DFT results

HSE06 hybrid DFT run on Tl4VF7 [C2/m] finished: calculated energy band gap = 3.52 eV
r2SCAN meta-GGA run on Tl2MgRh3F12 [R-3m, No. 166] finished: μ0M = 0.041 T, spin polarization at the Fermi level = 100 %
r2SCAN meta-GGA run on CaNi2AsN [Cmcm, No. 63] finished: bare plasma frequency ωpl = 2.14 eV, rms Fermi velocity ⟨v_F²⟩^(1/2) = 2.20 ×10⁵ m/s, ρ0 × λ = 26.1 ×10⁻¹⁶ Ω m², ωp,min = 1.67 eV, largest intraband plasma frequency = 2.76 eV, resistivity–mean free path product along the best axis = 17.2 ×10⁻¹⁶ Ω m²
r2SCAN meta-GGA run on InRuF6 [R-3, No. 148], ruthenium-99 Mössbauer spectra finished: isomer shift at Ru nuclei with respect to a metallic Ru absorber = -0.79 mm/s, ruthenium nuclear quadrupole coupling e²Qq = 1.59 mm/s, Vzz(Ru) = 20.6 ×10²¹ V/m², EFG asymmetry parameter η at the Ru site = 0.00